Calculated properties

AlB2-type TaB2 (space group No. 191), +1.2% [11-20] uniaxial strain by r²SCAN => electronic DOS in a window of about ±0.2 eV centered on the Fermi energy 0.323 states/eV per atom, Fermi velocity averaged over the Fermi surface 8.969 10⁵ m/s, strain-induced change in total energy 2.090 meV atom⁻¹, σ_uniaxial (tensile > 0) 5.883 GPa
Co2Ga3 (space group No. 164) by r²SCAN => electronic DOS in a window of about ±0.2 eV centered on the Fermi energy 0.805 states/eV per atom
Co2AlPb2 (space group No. 164) by r2SCAN+rVV10 => electronic DOS in a window of about ±0.2 eV centered on the Fermi energy 0.869 states/eV per atom
ordered Fe3Sn0.5Si0.5 (space group No. 123), ferromagnetic by PBEsol+SOC => electronic DOS in a window of about ±0.2 eV centered on the Fermi energy 0.787 states/eV per atom, maximum spin magnetic moment on a single atom 2.610 μB, maximum absolute local orbital moment 0.062 μB
PtLi7 (space group No. 225), +1% isotropic strain within the (001) plane by r²SCAN (remark: doubtful: the k-mesh, or the interpolation on it, may be too coarse) => electronic DOS in a window of about ±0.2 eV centered on the Fermi energy 0.329 states/eV per atom
Zr2CrRh (space group No. 65) by PBEsol => electronic DOS in a window of about ±0.2 eV centered on the Fermi energy 0.914 states/eV per atom, spin polarization P close to the Fermi level -47.85 %, maximum spin magnetic moment on a single atom 0.877 μB
Ni7Pd2 (space group No. 162) by PBEsol => electronic DOS in a window of about ±0.2 eV centered on the Fermi energy 1.677 states/eV per atom, spin polarization P close to the Fermi level -79.02 %, maximum spin magnetic moment on a single atom 0.690 μB
PtNi3Ge4 (space group No. 6), +4.5% [010] uniaxial strain by PBEsol => electronic DOS in a window of about ±0.2 eV centered on the Fermi energy 0.327 states/eV per atom, strain-induced change in total energy 8.966 meV atom⁻¹, σ_uniaxial (tensile > 0) 4.617 GPa
Sc3TiSn2N2 (space group No. 156), -1.6% isotropic strain within the (0001) plane by LDA => electronic DOS in a window of about ±0.2 eV centered on the Fermi energy 0.386 states/eV per atom
La4RuAg3 (space group Pmm2) by HSE06 => electronic DOS in a window of about ±0.2 eV centered on the Fermi energy 0.622 states/eV per atom
Mn7Co (space group R-3m) by PBEsol => electronic DOS in a window of about ±0.2 eV centered on the Fermi energy 1.466 states/eV per atom, spin polarization P close to the Fermi level 68.79 %, GH 68.79 GPa, Young's modulus (Voigt–Reuss–Hill average) 185.1 GPa, c11 341.5 GPa, c12 149.6 GPa
Lu5BiSe4 (space group No. 71) by optB88-vdW => electronic DOS in a window of about ±0.2 eV centered on the Fermi energy 0.436 states/eV per atom
VNi5 (space group Cmmm) by MGGAC => electronic DOS in a window of about ±0.2 eV centered on the Fermi energy 1.055 states/eV per atom
TiNbPd8 (space group P4/m), at 2 GPa by r²SCAN => electronic DOS in a window of about ±0.2 eV centered on the Fermi energy 0.834 states/eV per atom
Sc2FeRu3C2P2 (space group No. 8), +1.6% isotropic strain within the (100) plane by vdW-DF2 => electronic DOS in a window of about ±0.2 eV centered on the Fermi energy 0.413 states/eV per atom
La4SbP2Te (space group No. 10), at the lattice parameters of La4SbP2Se by PBEsol => electronic DOS in a window of about ±0.2 eV centered on the Fermi energy 0.320 states/eV per atom, GH 41.18 GPa, Young's modulus (Voigt–Reuss–Hill average) 105.8 GPa, polycrystalline Poisson's ratio ν (Hill average) 0.284, polycrystalline longitudinal sound velocity 4.654 km/s, isotropic aggregate VS 2.554 km/s